Simulation summary

porous organosilica glass (SiCOH) with Me/Si = 2/3 (simulation cell: Si27C18O45H54), one HF molecule, diffusion bottleneck in a single cell, its center 2.25 Å from the closest atom of the guest-free glass, closest contact d(F–H) = 2.40 Å by r2SCAN on r2SCAN+rVV10 geometries (remark: not checked against measurements; the glass is a bond-switching model; the top is approximate, as no saddle converged) => E_a for permeation (highest transition state on the easiest route through the glass vs. the free gas) -0.19 eV, E_a for diffusion (highest transition state on the easiest route through the glass vs. the most stable site) 0.23 eV
a-SiO2 (normal density, bond-switching model), one triplet O2 molecule, at the limiting constriction of one model cell, a ring with 10 Si and 10 O, centered 2.62 Å from the closest atom of the gas-free glass, tightest contact O–O at 2.64 Å by rev-vdW-DF2 on r2SCAN+rVV10 geometries (remark: the same calculation in r2SCAN+rVV10 missed its lab check on average over such films; the glass is a bond-switching model; the search can miss sites where the gas takes an electron or reacts) => E_a for permeation (highest transition state on the easiest route through the glass vs. the free gas) 0.23 eV, E_a for diffusion (highest transition state on the easiest route through the glass vs. the most stable site) 0.50 eV
amorphous Nb2O5 network, one H2 molecule, bottleneck geometry for a single cell: centre to nearest atom of the empty glass 2.01 Å, ring composition 6 Nb and 6 O, shortest guest–glass separation H···O 2.27 Å by rev-vdW-DF2 on r2SCAN+rVV10 geometries (remark: not checked against measurements; a learned potential made the glass; bonds of the glass change) => E_a for permeation (highest transition state on the easiest route through the glass vs. the free gas) 0.23 eV, E_a for diffusion (highest transition state on the easiest route through the glass vs. the most stable site) 0.40 eV
silicon oxycarbide (amorphous, 9 at% C, 0 at% H, model formula Si42C10O64), one HCl molecule, bottleneck geometry for a single cell: centre to nearest atom of the empty glass 2.43 Å, ring composition 9 Si and 9 O, shortest guest–glass separation H···O 2.16 Å by r2SCAN on r2SCAN+rVV10 geometries (remark: not checked against measurements; the glass is a bond-switching model; for the intact gas, which may also react with the glass; the top is approximate, as no saddle converged) => E_a for permeation (highest transition state on the easiest route through the glass vs. the free gas) 0.86 eV, E_a for diffusion (highest transition state on the easiest route through the glass vs. the most stable site) 1.17 eV
amorphous SiO2 with one OH group per six Si atoms (Si36O75H6 model), one H2O molecule, bottleneck geometry for a single cell: centre to nearest atom of the empty glass 1.8 Å, ring composition 7 Si and 7 O, shortest guest–glass separation H···O 1.76 Å by r2SCAN on r2SCAN+rVV10 geometries (remark: not checked against measurements; the glass is a bond-switching model; a lower path may be missing) => E_a for permeation (highest transition state on the easiest route through the glass vs. the free gas) 0.74 eV, E_a for diffusion (highest transition state on the easiest route through the glass vs. the most stable site) 1.31 eV
borophosphosilicate glass with three B and two P to 14 Si (modelled as Si28B6P4O75), one Kr atom, at one cell's bottleneck, in a ring of 7 Si, 1 B and 8 O atoms, centred 1.66 Å from the nearest atom of the undisturbed glass, closest contact Kr to B 2.58 Å by r2SCAN+rVV10 (remark: not checked against measurements; the glass is a bond-switching model) => E_a for permeation (highest transition state on the easiest route through the glass vs. the free gas) 2.32 eV, E_a for diffusion (highest transition state on the easiest route through the glass vs. the most stable site) 2.59 eV, zero-point energy (ZPE) correction to the energy barrier for permeation 0.02 eV
hydrogenated amorphous carbon (a-C:H) with 36% H (modelled as C96H54), one CO2 molecule, at one cell's bottleneck, centred 1.74 Å from the nearest atom of the undisturbed glass, closest contact C to H 1.78 Å by r2SCAN+rVV10 (remark: not checked against measurements; the glass is a bond-switching model; for the intact gas, which may also react with the glass) => E_a for permeation (highest transition state on the easiest route through the glass vs. the free gas) 2.12 eV, E_a for diffusion (highest transition state on the easiest route through the glass vs. the most stable site) 2.57 eV, zero-point energy (ZPE) correction to the energy barrier for permeation 0.05 eV
carbon-doped oxide (SiCOH) with one CH3 per Si (amorphous Si22C22O33H66 model), one Xe atom by r2SCAN on r2SCAN+rVV10 geometries (remark: not checked against measurements; the glass is a bond-switching model; in some cells what the saddle joins is unconfirmed, or the barrier is only a lower bound for its path, or one of the path's saddles is unconfirmed, so the barrier may be too low, or a lower path may be missing, or the top is approximate, as no saddle converged) => activation energy for permeation, from the gas phase to the top of the easiest path through the glass (median of 5 cells) 0.78 eV, 5-cell median of the bottleneck energy on the easiest diffusion path through the glass, relative to the most stable site 0.60 eV
phosphosilicate glass (P/Si molar ratio 0.125, simulated as Si32P4O74), one Ne atom, bottleneck of one cell, ring = 5 Si + 1 P + 6 O, d(bottleneck center–nearest atom) = 2.13 Å in the unperturbed host, guest–host d_min = 2.40 Å for Ne···O by rev-vdW-DF2 on r2SCAN+rVV10 geometries (remark: not checked against measurements; the glass is a bond-switching model) => E_a for permeation (highest transition state on the easiest route through the glass vs. the free gas) 0.65 eV, E_a for diffusion (highest transition state on the easiest route through the glass vs. the most stable site) 0.74 eV
amorphous SiOCN with 11% H (modelled as Si40O40N18C10H14), one NO molecule, at one cell's bottleneck, centred 1.88 Å from the nearest atom of the undisturbed glass, closest contact N to H 2.02 Å by rev-vdW-DF2 on r2SCAN+rVV10 geometries (remark: not checked against measurements; the glass is a bond-switching model; the search can miss sites where the gas takes an electron or reacts; the gas only turns or shifts at the saddle) => E_a for permeation (highest transition state on the easiest route through the glass vs. the free gas) 0.09 eV, E_a for diffusion (highest transition state on the easiest route through the glass vs. the most stable site) 0.42 eV
hydrogenated amorphous silicon, with 10% H (modelled as H12Si108), one Ar atom by r2SCAN+rVV10 (remark: not checked against measurements; a learned potential made the glass) => activation energy for permeation, from the gas phase to the top of the easiest path through the glass (median of 5 cells) 4.20 eV, ZPE-corrected E_a for permeation (energy maximum on the lowest-barrier route through the amorphous solid, relative to the free gaseous permeant, median of 5 cells) 4.23 eV, 5-cell median of the bottleneck energy on the easiest diffusion path through the glass, relative to the most stable site 4.43 eV, E_diff incl. ZPE (top of easiest path through the glass vs. lowest site, median of 5 cells) 4.44 eV
methylated silica glass (SiCOH) with three Si atoms per methyl group (simulation cell Si30C10O55H30), one CH4 molecule, single-cell bottleneck, center-to-nearest-atom distance 1.27 Å in the pristine glass, closest gas–glass approach 2.01 Å between H and H by r2SCAN on r2SCAN+rVV10 geometries (remark: not checked against measurements; the glass is a bond-switching model) => E_a for permeation (highest transition state on the easiest route through the glass vs. the free gas) 0.70 eV, E_a for diffusion (highest transition state on the easiest route through the glass vs. the most stable site) 0.74 eV
amorphous Al2SiO5, one Ar atom, at one cell's bottleneck, in a ring of 4 Al, 2 Si and 6 O atoms, centred 1.58 Å from the nearest atom of the undisturbed glass, closest contact Ar to O 2.51 Å by rev-vdW-DF2 on r2SCAN+rVV10 geometries (remark: not checked against measurements; a learned potential made the glass; bonds of the glass change) => E_a for permeation (highest transition state on the easiest route through the glass vs. the free gas) 3.66 eV, E_a for diffusion (highest transition state on the easiest route through the glass vs. the most stable site) 3.42 eV
hydrogenated amorphous silicon carbonitride (SiCN:H) with 39% H (modelled as Si36N22C28H54), one N2 molecule, at one cell's bottleneck, centred 1.78 Å from the nearest atom of the undisturbed glass, closest contact N to H 2.41 Å by rev-vdW-DF2 on r2SCAN+rVV10 geometries (remark: not checked against measurements; the glass is a bond-switching model; the top is approximate, as no saddle converged) => E_a for permeation (highest transition state on the easiest route through the glass vs. the free gas) 0.16 eV, E_a for diffusion (highest transition state on the easiest route through the glass vs. the most stable site) 0.42 eV
amorphous Si3N4, one H2 molecule, at one cell's bottleneck, centred 1.76 Å from the nearest atom of the undisturbed glass, closest contact H to N 1.89 Å by r2SCAN+rVV10 (remark: not checked against measurements; a learned potential made the glass; for the intact gas, which may also react with the glass; the gas reacts beyond the saddle) => E_a for permeation (highest transition state on the easiest route through the glass vs. the free gas) 2.74 eV, E_a for diffusion (highest transition state on the easiest route through the glass vs. the most stable site) 2.73 eV, zero-point energy (ZPE) correction to the energy barrier for permeation 0.26 eV
a-SiN:H with 20 at.% H (Si44N62H26 model), one Xe atom, in a ring of 7 Si and 7 N atoms at the bottleneck of a single cell, with a closest contact of 2.51 Å (Xe–H), centered 1.71 Å from the nearest atom in the unperturbed amorphous structure by rev-vdW-DF2 on r2SCAN+rVV10 geometries (remark: not checked against measurements; the glass is a bond-switching model; bonds of the glass change) => E_a for permeation (highest transition state on the easiest route through the glass vs. the free gas) 5.63 eV, E_a for diffusion (highest transition state on the easiest route through the glass vs. the most stable site) 4.19 eV